Simulation summary

Formula	System	Method	Remark	Result
free-standing brookite TiO$_2$ nanosheet with (001) faces and 6 cation layers	indexed on a 9.2 × 5.4 × 5.1 Å cell, bare	r2SCAN+rVV10	not checked against measurements; the k-mesh can miss a band edge	mean ionization potential (IP) of the top and bottom surfaces 7.53 eV; χ (mean of both faces) 4.73 eV; theoretical band gap (counting any surface states) 2.80 eV
cyclo[CCCHCHCHCH] adsorbed on Ru/Si-terminated CsCl-type RuSi(110)	-	RPBE//rev-vdW-DF2	the same calculation in rev-vdW-DF2 missed its lab check	ΔE$_{form}$ (ref. CH$_4$(g) and H$_2$(g)) 8.59 eV